DFT results

Bi2Sb2S3Se3, Sn substituting for Sb (6-fold site) in a sheet, substituted fraction x = 1/12 / HSE06 (remark: doubtful: it includes the strain energy of another functional's geometry) / ΔE_sub: -0.10 eV
NaHgF3 [R3c], (11-20) surface, 8.8 Å film / r2SCAN / electron affinity: 4.87 eV
CaCo4Sn6 intermetallic [I-42m], (001) surface plane, 9.3 Å thick film / PET-OMat-S (machine-learned potential) / surface energy γ: 0.88 J/m²
Nb3MoRu intermetallic [C2/c] / r2SCAN / a: 4.526 Å / unit-cell edge length b: 16.21 Å / length of lattice vector c: 4.517 Å
MnAu6Ag2 [C2/m], (001) surface, 16.4 Å film / r2SCAN+rVV10 / theoretical band gap Eg: 0.00 eV
lithium barium calcium phosphide (Li2BaCaP2) [P-3m1], neutral Ca vacancy, 54-atom supercell, referenced to the pure elements / PBEsol / ΔEf: 2.98 eV
YPd2Ga intermetallic [Pnma], (001) surface plane, 8.3 Å thick film / r2SCAN / mean NN distance: 2.619 Å / geometric slab thickness excluding atomic radii: 7.335 Å / minimum distance between any two atoms: 2.484 Å
zirconium monosulfide [P4/nmm], La substituting for Zr, substituted fraction x = 1/16 / MACE-MPA-0 (machine-learned potential) / ΔE_sub: -0.32 eV